Relaxed structures from a DFT study of the etch step *Ga + *OH + HF(g) + NH3(g) → *Ga-F + H2O(g) + NH3(g) (HF turning OH into H2O, with NH3 as the proton's relay) on GaN(10-10), with one OH on each top Ga and one H on each top N

They can include metastable forms, forms that only their symmetry keeps from distorting, and reference structures, such as a clean host or a free molecule. Many lattices were held, and may come from another functional. Learned potentials proposed many of the starting structures, and made any amorphous part.

A slab (1 F, 48 Ga, 28 H, 49 N and 12 O atoms), relaxed in r2SCAN+rVV10 with the first 66 atoms held:
138
Lattice="10.8451 0 0 -4.9375 9.0948 0 0 0 30" pbc="T T F"
H 3.904 1.335 6
H 6.695 2.85 6.001
H -1.358 4.366 6.001
H 1.434 5.881 6
H 4.227 7.397 6
H -3.826 8.913 6
O 1.875 0.175 6.474
O 4.667 1.692 6.474
O 7.458 3.207 6.474
O -0.595 4.723 6.474
O 2.197 6.238 6.474
O 4.99 7.754 6.474
H 8.355 1.286 7.27
H 0.302 2.801 7.27
H 3.094 4.317 7.27
H 5.886 5.833 7.27
H -2.167 7.349 7.27
H 0.626 8.865 7.27
Ga 1.416 0.73 8.147
Ga 4.208 2.245 8.147
Ga 7 3.761 8.147
Ga -1.053 5.277 8.147
Ga 1.739 6.793 8.147
Ga 4.531 8.308 8.147
N 8.535 0.926 8.213
N 0.482 2.442 8.213
N 3.275 3.957 8.213
N 6.067 5.473 8.213
N -1.986 6.989 8.213
N 0.806 8.505 8.213
Ga 6.812 0.773 9.089
N 3.098 0.956 9.089
Ga -1.241 2.288 9.089
N 5.89 2.471 9.089
Ga 1.551 3.804 9.089
N -2.163 3.987 9.089
Ga 4.343 5.32 9.089
N 0.629 5.503 9.089
Ga -3.71 6.836 9.089
N 3.421 7.019 9.089
Ga -0.918 8.352 9.089
N -4.632 8.535 9.089
Ga 0.002 0.001 10.917
N 7.124 0.199 10.915
Ga 2.794 1.516 10.917
N -0.929 1.715 10.915
Ga 5.586 3.032 10.918
N 1.863 3.231 10.915
Ga -2.467 4.548 10.918
N 4.656 4.747 10.915
Ga 0.325 6.064 10.917
N -3.397 6.262 10.915
Ga 3.117 7.58 10.917
N -0.605 7.778 10.915
Ga 5.424 0.001 11.837
N 1.702 0.199 11.839
Ga 8.216 1.518 11.838
N 4.494 1.715 11.839
Ga 0.163 3.033 11.837
N 7.285 3.231 11.841
Ga 2.955 4.549 11.837
N -0.767 4.746 11.839
Ga 5.747 6.064 11.838
N 2.025 6.262 11.839
Ga -2.306 7.58 11.837
N 4.817 7.778 11.839
Ga 1.396 0.757 13.673
N 8.52 0.955 13.667
Ga 4.186 2.275 13.67
N 0.473 2.477 13.677
Ga 6.986 3.793 13.669
N 3.249 3.986 13.679
Ga -1.066 5.308 13.68
N 6.049 5.502 13.663
Ga 1.716 6.821 13.679
N -1.994 7.024 13.676
Ga 4.509 8.337 13.674
N 0.785 8.532 13.676
Ga 6.822 0.753 14.591
N 3.097 0.956 14.593
Ga -1.232 2.274 14.59
N 5.896 2.469 14.577
Ga 1.555 3.79 14.625
N -2.16 3.988 14.594
Ga 4.347 5.311 14.584
N 0.628 5.508 14.626
Ga -3.704 6.824 14.58
N 3.415 7.021 14.605
Ga -0.906 8.335 14.618
N 6.207 8.534 14.592
Ga -0.011 0.021 16.422
N 7.125 0.19 16.42
Ga 2.766 1.531 16.413
N -0.934 1.719 16.412
Ga 5.583 3.062 16.387
Ga -2.474 4.559 16.421
N 4.656 4.756 16.404
N 7.45 6.251 16.394
Ga 3.113 7.588 16.437
N 1.849 3.236 16.485
Ga 0.321 6.072 16.462
N -0.595 7.778 16.477
N 4.499 1.709 17.245
N 1.71 0.176 17.265
N 7.296 3.198 17.29
N -0.768 4.727 17.329
Ga 5.774 6.038 17.346
N 2.052 6.225 17.35
N 4.839 7.748 17.307
Ga 5.443 0.01 17.377
Ga 8.232 1.489 17.357
Ga 0.148 2.996 17.428
Ga 2.999 4.507 17.399
Ga -2.324 7.553 17.36
H 4.329 2.103 18.172
H 7.087 3.552 18.231
H 1.6 0.401 18.276
H -0.957 5.033 18.289
H 1.878 6.553 18.305
H 4.652 8.095 18.255
O 8.432 0.8 19.041
O 6.007 5.33 19.021
O 3.541 3.92 19.067
O -2.318 6.941 19.082
O 0.058 2.521 19.173
O 0.82 8.852 19.171
H 4.33 4.444 19.31
H 6.672 0.041 19.369
H 6.756 5.792 19.437
H 9.15 1.284 19.483
H 0.691 1.854 19.502
H -2.513 7.695 19.664
F 1.742 0.46 19.952
H 4.666 0.883 20.128
H 3.868 2.41 20.152
H 2.92 0.984 20.353
N 3.913 1.461 20.565
H 4.076 1.532 21.564

A slab (1 F, 48 Ga, 28 H, 49 N and 12 O atoms), relaxed in r2SCAN+rVV10 with the first 66 atoms held:
138
Lattice="10.8451 0 0 -4.9375 9.0948 0 0 0 30" pbc="T T F"
H 3.904 1.335 6
H 6.695 2.85 6.001
H -1.358 4.366 6.001
H 1.434 5.881 6
H 4.227 7.397 6
H -3.826 8.913 6
O 1.875 0.175 6.474
O 4.667 1.692 6.474
O 7.458 3.207 6.474
O -0.595 4.723 6.474
O 2.197 6.238 6.474
O 4.99 7.754 6.474
H 8.355 1.286 7.27
H 0.302 2.801 7.27
H 3.094 4.317 7.27
H 5.886 5.833 7.27
H -2.167 7.349 7.27
H 0.626 8.865 7.27
Ga 1.416 0.73 8.147
Ga 4.208 2.245 8.147
Ga 7 3.761 8.147
Ga -1.053 5.277 8.147
Ga 1.739 6.793 8.147
Ga 4.531 8.308 8.147
N 8.535 0.926 8.213
N 0.482 2.442 8.213
N 3.275 3.957 8.213
N 6.067 5.473 8.213
N -1.986 6.989 8.213
N 0.806 8.505 8.213
Ga 6.812 0.773 9.089
N 3.098 0.956 9.089
Ga -1.241 2.288 9.089
N 5.89 2.471 9.089
Ga 1.551 3.804 9.089
N -2.163 3.987 9.089
Ga 4.343 5.32 9.089
N 0.629 5.503 9.089
Ga -3.71 6.836 9.089
N 3.421 7.019 9.089
Ga -0.918 8.352 9.089
N -4.632 8.535 9.089
Ga 0.002 0.001 10.917
N 7.124 0.199 10.915
Ga 2.794 1.516 10.917
N -0.929 1.715 10.915
Ga 5.586 3.032 10.918
N 1.863 3.231 10.915
Ga -2.467 4.548 10.918
N 4.656 4.747 10.915
Ga 0.325 6.064 10.917
N -3.397 6.262 10.915
Ga 3.117 7.58 10.917
N -0.605 7.778 10.915
Ga 5.424 0.001 11.837
N 1.702 0.199 11.839
Ga 8.216 1.518 11.838
N 4.494 1.715 11.839
Ga 0.163 3.033 11.837
N 7.285 3.231 11.841
Ga 2.955 4.549 11.837
N -0.767 4.746 11.839
Ga 5.747 6.064 11.838
N 2.025 6.262 11.839
Ga -2.306 7.58 11.837
N 4.817 7.778 11.839
Ga 1.401 0.753 13.673
N 8.509 0.954 13.678
Ga 4.191 2.27 13.675
N 0.475 2.471 13.669
Ga 6.982 3.793 13.671
N 3.26 3.985 13.671
Ga -1.068 5.31 13.675
N 6.054 5.508 13.668
Ga 1.716 6.822 13.674
N -1.994 7.023 13.675
Ga 4.506 8.338 13.672
N 0.785 8.531 13.676
Ga 6.809 0.742 14.617
N 3.101 0.947 14.601
Ga -1.233 2.281 14.574
N 5.897 2.467 14.586
Ga 1.566 3.784 14.6
N -2.163 3.992 14.594
Ga 4.35 5.316 14.582
N 0.635 5.497 14.607
Ga -3.694 6.826 14.604
N 3.41 7.026 14.605
Ga -0.902 8.324 14.627
N 6.209 8.533 14.583
Ga 10.838 0.002 16.406
Ga 2.781 1.51 16.425
N -0.918 1.712 16.395
Ga 5.586 3.065 16.396
N 1.867 3.222 16.443
Ga -2.477 4.598 16.416
N 4.657 4.755 16.399
Ga 0.321 6.071 16.433
N -3.385 6.292 16.428
Ga 3.092 7.6 16.434
N 7.081 0.191 16.473
N -0.583 7.763 16.467
N 1.688 0.164 17.3
Ga 8.238 1.507 17.298
N 4.507 1.741 17.279
N 7.309 3.214 17.285
N -0.748 4.707 17.301
Ga 5.771 6.038 17.347
N 2.047 6.218 17.33
N 4.824 7.748 17.294
Ga 0.168 2.999 17.351
Ga 2.995 4.502 17.363
Ga 5.348 0.007 17.506
Ga -2.252 7.577 17.514
H 1.499 0.544 18.233
H 4.275 2.118 18.204
H 7.101 3.549 18.232
H -0.995 5.044 18.24
H 4.656 8.098 18.242
H 1.894 6.511 18.298
F -1.081 8.71 18.867
O 8.627 0.907 19.008
O 5.879 5.327 19.037
O -2.4 6.47 19.017
O 0.34 2.32 19.057
O 3.344 3.915 19.077
H 7.229 0.291 19.318
O 1.351 9.03 19.252
H 9.387 1.369 19.4
H 4.124 4.418 19.378
H 6.704 5.681 19.416
H 1.01 2.794 19.567
H -1.938 6.929 19.728
H 5.72 0.495 19.9
H 4.387 2.32 20.391
H 3.902 0.812 20.754
N 4.701 1.439 20.8
H 4.917 1.617 21.774

A slab (1 F, 48 Ga, 28 H, 49 N and 12 O atoms), relaxed in r2SCAN+rVV10 with the first 66 atoms held:
138
Lattice="10.8451 0 0 -4.9375 9.0948 0 0 0 30" pbc="T T F"
H 3.904 1.335 6
H 6.695 2.85 6.001
H -1.358 4.366 6.001
H 1.434 5.881 6
H 4.227 7.397 6
H -3.826 8.913 6
O 1.875 0.175 6.474
O 4.667 1.692 6.474
O 7.458 3.207 6.474
O -0.595 4.723 6.474
O 2.197 6.238 6.474
O 4.99 7.754 6.474
H 8.355 1.286 7.27
H 0.302 2.801 7.27
H 3.094 4.317 7.27
H 5.886 5.833 7.27
H -2.167 7.349 7.27
H 0.626 8.865 7.27
Ga 1.416 0.73 8.147
Ga 4.208 2.245 8.147
Ga 7 3.761 8.147
Ga -1.053 5.277 8.147
Ga 1.739 6.793 8.147
Ga 4.531 8.308 8.147
N 8.535 0.926 8.213
N 0.482 2.442 8.213
N 3.275 3.957 8.213
N 6.067 5.473 8.213
N -1.986 6.989 8.213
N 0.806 8.505 8.213
Ga 6.812 0.773 9.089
N 3.098 0.956 9.089
Ga -1.241 2.288 9.089
N 5.89 2.471 9.089
Ga 1.551 3.804 9.089
N -2.163 3.987 9.089
Ga 4.343 5.32 9.089
N 0.629 5.503 9.089
Ga -3.71 6.836 9.089
N 3.421 7.019 9.089
Ga -0.918 8.352 9.089
N -4.632 8.535 9.089
Ga 0.002 0.001 10.917
N 7.124 0.199 10.915
Ga 2.794 1.516 10.917
N -0.929 1.715 10.915
Ga 5.586 3.032 10.918
N 1.863 3.231 10.915
Ga -2.467 4.548 10.918
N 4.656 4.747 10.915
Ga 0.325 6.064 10.917
N -3.397 6.262 10.915
Ga 3.117 7.58 10.917
N -0.605 7.778 10.915
Ga 5.424 0.001 11.837
N 1.702 0.199 11.839
Ga 8.216 1.518 11.838
N 4.494 1.715 11.839
Ga 0.163 3.033 11.837
N 7.285 3.231 11.841
Ga 2.955 4.549 11.837
N -0.767 4.746 11.839
Ga 5.747 6.064 11.838
N 2.025 6.262 11.839
Ga -2.306 7.58 11.837
N 4.817 7.778 11.839
Ga 1.401 0.76 13.676
N 8.519 0.957 13.667
Ga 4.188 2.274 13.676
N 0.468 2.473 13.666
Ga 6.981 3.791 13.678
N 3.26 3.988 13.672
Ga -1.07 5.307 13.676
N 6.046 5.502 13.673
Ga 1.721 6.824 13.675
N -1.994 7.024 13.672
Ga 4.512 8.337 13.673
N 0.788 8.536 13.677
Ga 6.82 0.763 14.592
N 3.102 0.952 14.605
Ga -1.234 2.276 14.586
N 5.886 2.477 14.608
Ga 1.556 3.792 14.589
N -2.163 3.989 14.601
Ga 4.349 5.299 14.606
N 0.627 5.509 14.605
Ga -3.701 6.827 14.578
N 3.423 7.016 14.598
Ga -0.905 8.334 14.616
N -4.633 8.538 14.594
Ga -0.009 0.021 16.422
N 7.129 0.209 16.413
Ga 2.787 1.53 16.431
N -0.93 1.717 16.41
Ga 5.578 3.04 16.441
N 1.864 3.226 16.406
Ga -2.471 4.571 16.43
Ga 0.32 6.077 16.439
N -3.392 6.267 16.394
Ga 3.108 7.603 16.421
N 4.648 4.737 16.457
N -0.603 7.779 16.472
N 1.711 0.175 17.3
N 4.507 1.684 17.326
N 7.303 3.211 17.313
N -0.749 4.712 17.304
Ga 5.771 6.054 17.322
N 2.046 6.241 17.3
N 4.832 7.753 17.293
Ga 8.238 1.496 17.356
Ga 0.182 2.995 17.354
Ga 2.941 4.514 17.383
Ga -2.308 7.558 17.384
Ga 0.524 9.073 17.398
H 1.506 0.513 18.248
H 1.893 6.605 18.246
H 4.628 8.067 18.249
H 4.302 2.026 18.273
H 7.123 3.539 18.267
H -0.867 5.007 18.282
O 8.462 0.819 19.037
O 0.39 2.323 19.038
O 2.966 3.765 19.053
O 6.164 5.538 19.063
O -2.37 6.961 19.105
O 0.963 8.488 19.072
H 6.993 6.016 19.32
H 1.194 2.711 19.422
H 1.769 8.939 19.379
H 9.196 1.243 19.505
H -1.534 6.591 19.461
H 3.343 4.408 19.677
H 5.004 5.882 19.723
H 0.774 5.19 20.028
F 4.038 6.107 19.985
H 0.522 6.819 20.056
N 0.067 5.908 20.17
H -0.215 5.831 21.143

A slab (1 F, 48 Ga, 28 H, 49 N and 12 O atoms), relaxed in r2SCAN+rVV10 with the first 66 atoms held:
138
Lattice="10.8451 0 0 -4.9375 9.0948 0 0 0 30" pbc="T T F"
H 3.904 1.335 6
H 6.695 2.85 6.001
H -1.358 4.366 6.001
H 1.434 5.881 6
H 4.227 7.397 6
H -3.826 8.913 6
O 1.875 0.175 6.474
O 4.667 1.692 6.474
O 7.458 3.207 6.474
O -0.595 4.723 6.474
O 2.197 6.238 6.474
O 4.99 7.754 6.474
H 8.355 1.286 7.27
H 0.302 2.801 7.27
H 3.094 4.317 7.27
H 5.886 5.833 7.27
H -2.167 7.349 7.27
H 0.626 8.865 7.27
Ga 1.416 0.73 8.147
Ga 4.208 2.245 8.147
Ga 7 3.761 8.147
Ga -1.053 5.277 8.147
Ga 1.739 6.793 8.147
Ga 4.531 8.308 8.147
N 8.535 0.926 8.213
N 0.482 2.442 8.213
N 3.275 3.957 8.213
N 6.067 5.473 8.213
N -1.986 6.989 8.213
N 0.806 8.505 8.213
Ga 6.812 0.773 9.089
N 3.098 0.956 9.089
Ga -1.241 2.288 9.089
N 5.89 2.471 9.089
Ga 1.551 3.804 9.089
N -2.163 3.987 9.089
Ga 4.343 5.32 9.089
N 0.629 5.503 9.089
Ga -3.71 6.836 9.089
N 3.421 7.019 9.089
Ga -0.918 8.352 9.089
N -4.632 8.535 9.089
Ga 0.002 0.001 10.917
N 7.124 0.199 10.915
Ga 2.794 1.516 10.917
N -0.929 1.715 10.915
Ga 5.586 3.032 10.918
N 1.863 3.231 10.915
Ga -2.467 4.548 10.918
N 4.656 4.747 10.915
Ga 0.325 6.064 10.917
N -3.397 6.262 10.915
Ga 3.117 7.58 10.917
N -0.605 7.778 10.915
Ga 5.424 0.001 11.837
N 1.702 0.199 11.839
Ga 8.216 1.518 11.838
N 4.494 1.715 11.839
Ga 0.163 3.033 11.837
N 7.285 3.231 11.841
Ga 2.955 4.549 11.837
N -0.767 4.746 11.839
Ga 5.747 6.064 11.838
N 2.025 6.262 11.839
Ga -2.306 7.58 11.837
N 4.817 7.778 11.839
Ga 1.397 0.761 13.679
N 8.527 0.963 13.674
Ga 4.186 2.277 13.672
N 0.462 2.472 13.68
Ga 6.984 3.791 13.678
N 3.257 3.988 13.665
Ga -1.075 5.305 13.673
N 6.057 5.508 13.673
Ga 1.719 6.826 13.671
N -2.003 7.022 13.675
Ga 4.517 8.342 13.674
N 0.789 8.537 13.668
Ga 6.821 0.762 14.587
N 3.097 0.962 14.605
Ga -1.235 2.275 14.62
N 5.886 2.472 14.593
Ga 1.56 3.792 14.594
N -2.163 3.99 14.607
Ga 4.35 5.308 14.581
N 0.626 5.504 14.59
Ga -3.703 6.83 14.603
N 3.422 7.022 14.588
Ga -0.91 8.343 14.594
N -4.634 8.544 14.611
Ga -0.009 0.016 16.448
N 7.126 0.209 16.407
Ga 2.78 1.536 16.435
Ga 5.576 3.046 16.418
N 1.87 3.243 16.425
Ga -2.475 4.567 16.435
N 4.65 4.74 16.403
Ga 0.301 6.08 16.408
N -3.395 6.267 16.44
Ga 3.117 7.613 16.41
N -0.608 7.784 16.425
N 9.911 1.717 16.474
N 1.717 0.177 17.32
N 4.51 1.684 17.314
N 7.29 3.217 17.293
Ga 2.966 4.547 17.346
N -0.75 4.722 17.315
Ga 5.749 6.03 17.347
N 2.028 6.253 17.266
N 4.832 7.743 17.296
Ga 8.208 1.501 17.401
Ga 0.189 3.013 17.4
Ga -2.293 7.561 17.381
Ga 0.511 9.058 17.361
H 7.099 3.545 18.248
H 1.828 6.621 18.199
H 1.511 0.542 18.259
H 4.336 2.006 18.271
H -0.958 5.095 18.25
H 4.691 7.967 18.299
O 5.862 5.256 19.01
O -1.969 6.887 19.047
O 0.608 2.369 19.051
O 3.241 4.112 19.116
O 0.861 8.462 19.07
O 8.067 1.054 19.158
H 4.164 4.372 19.319
H 1.359 2.842 19.435
H 1.593 9.057 19.354
H 8.762 0.492 19.541
H -1.3 7.41 19.509
H 6.248 5.846 19.67
F 4.581 7.98 20.033
H 2.734 5.687 20.193
H 1.834 7.104 20.281
H 3.68 7.317 20.343
N 2.666 6.618 20.632
H 2.574 6.498 21.634

A slab (1 F, 48 Ga, 28 H, 49 N and 12 O atoms), relaxed in r2SCAN+rVV10 with the first 66 atoms held:
138
Lattice="10.8451 0 0 -4.9375 9.0948 0 0 0 30" pbc="T T F"
H 3.904 1.335 6
H 6.695 2.85 6.001
H -1.358 4.366 6.001
H 1.434 5.881 6
H 4.227 7.397 6
H -3.826 8.913 6
O 1.875 0.175 6.474
O 4.667 1.692 6.474
O 7.458 3.207 6.474
O -0.595 4.723 6.474
O 2.197 6.238 6.474
O 4.99 7.754 6.474
H 8.355 1.286 7.27
H 0.302 2.801 7.27
H 3.094 4.317 7.27
H 5.886 5.833 7.27
H -2.167 7.349 7.27
H 0.626 8.865 7.27
Ga 1.416 0.73 8.147
Ga 4.208 2.245 8.147
Ga 7 3.761 8.147
Ga -1.053 5.277 8.147
Ga 1.739 6.793 8.147
Ga 4.531 8.308 8.147
N 8.535 0.926 8.213
N 0.482 2.442 8.213
N 3.275 3.957 8.213
N 6.067 5.473 8.213
N -1.986 6.989 8.213
N 0.806 8.505 8.213
Ga 6.812 0.773 9.089
N 3.098 0.956 9.089
Ga -1.241 2.288 9.089
N 5.89 2.471 9.089
Ga 1.551 3.804 9.089
N -2.163 3.987 9.089
Ga 4.343 5.32 9.089
N 0.629 5.503 9.089
Ga -3.71 6.836 9.089
N 3.421 7.019 9.089
Ga -0.918 8.352 9.089
N -4.632 8.535 9.089
Ga 0.002 0.001 10.917
N 7.124 0.199 10.915
Ga 2.794 1.516 10.917
N -0.929 1.715 10.915
Ga 5.586 3.032 10.918
N 1.863 3.231 10.915
Ga -2.467 4.548 10.918
N 4.656 4.747 10.915
Ga 0.325 6.064 10.917
N -3.397 6.262 10.915
Ga 3.117 7.58 10.917
N -0.605 7.778 10.915
Ga 5.424 0.001 11.837
N 1.702 0.199 11.839
Ga 8.216 1.518 11.838
N 4.494 1.715 11.839
Ga 0.163 3.033 11.837
N 7.285 3.231 11.841
Ga 2.955 4.549 11.837
N -0.767 4.746 11.839
Ga 5.747 6.064 11.838
N 2.025 6.262 11.839
Ga -2.306 7.58 11.837
N 4.817 7.778 11.839
Ga 1.4 0.76 13.677
N 8.519 0.956 13.671
Ga 4.189 2.277 13.676
N 0.466 2.471 13.667
Ga 6.98 3.791 13.678
N 3.264 3.992 13.673
Ga -1.07 5.308 13.673
N 6.049 5.504 13.676
Ga 1.725 6.825 13.674
N -1.998 7.022 13.67
Ga 4.513 8.337 13.677
N 0.793 8.537 13.671
Ga 6.82 0.762 14.595
N 3.102 0.955 14.602
Ga -1.233 2.274 14.594
N 5.887 2.477 14.61
Ga 1.558 3.791 14.585
N -2.162 3.988 14.597
Ga 4.352 5.303 14.612
N 0.629 5.507 14.595
Ga -3.7 6.827 14.585
N 3.424 7.019 14.604
Ga -0.904 8.339 14.596
N -4.632 8.539 14.604
Ga -0.01 0.021 16.435
N 7.122 0.208 16.421
Ga 2.786 1.537 16.429
N -0.932 1.718 16.427
Ga 5.579 3.045 16.443
N 1.864 3.228 16.397
Ga -2.465 4.565 16.422
Ga 0.322 6.079 16.424
N -3.385 6.266 16.409
Ga 3.111 7.605 16.432
N -0.599 7.782 16.431
N 4.657 4.745 16.463
N 1.719 0.173 17.311
N 4.507 1.689 17.327
N 7.305 3.217 17.312
N -0.743 4.715 17.302
Ga 5.776 6.055 17.348
N 2.043 6.241 17.294
N 4.832 7.754 17.307
Ga 8.23 1.494 17.369
Ga 0.192 3.001 17.367
Ga 2.944 4.514 17.388
Ga -2.291 7.563 17.35
Ga 0.51 9.066 17.38
H 1.504 0.532 18.25
H -0.939 5.062 18.248
H 1.853 6.572 18.246
H 4.312 2.026 18.277
H 7.126 3.536 18.27
H 4.645 8.044 18.276
O 0.437 2.297 19.031
O -2.082 6.817 19.019
O 8.329 0.806 19.052
O 3.04 3.812 19.059
O 6.225 5.617 19.098
O 0.782 8.409 19.068
H 7.12 5.972 19.288
H 1.227 2.718 19.411
H 1.545 8.872 19.455
H 9.072 1.142 19.57
H -1.469 7.308 19.58
H 2.767 4.513 19.703
H 5.373 6.461 19.881
F 4.764 7.159 20.273
H 1.424 6.629 20.438
N 2.143 5.958 20.701
H 3.014 6.483 20.788
H 1.901 5.614 21.624
